Calculated properties

Task: estimate the WC result for AuMnC2O6 (R-3, rhombohedral) (at 20 GPa).
Answer: calculated bandgap 0.00 eV

Q: What does DFT-PBEsol give for TiPb3O6 (P4/mmm, tetragonal) (remark: doubtful)?
A: The calculated bandgap is 0.25 eV.

Q: What does LAK give for Ag2InSn (P4/mmm, tetragonal) (+3% biaxial strain in the (001) plane)?
A: The calculated bandgap is 0.00 eV.

Task: estimate the DFT-PBEsol result for Mo3SnS8 (Pmm2).
Answer: calculated bandgap 0.00 eV

Task: estimate the PW91 result for Fe3Pd (Pm-3m, cubic) (remark: not the ground state).
Answer: calculated bandgap 0.00 eV

Task: estimate the TPSS result for GeHf3C3Sn (R3m).
Answer: calculated bandgap 0.00 eV

Q: What does HSE06@PBE give for ordered AlP0.5As0.5 (P3m1, trigonal) (-2.4% uniaxial strain along [0001])?
A: The calculated bandgap is 2.31 eV.

Q: What does DFT-PBEsol give for Ti4MoC5 (R-3m, rhombohedral) (+1.5% uniaxial strain along [0001])?
A: The calculated bandgap is 0.00 eV.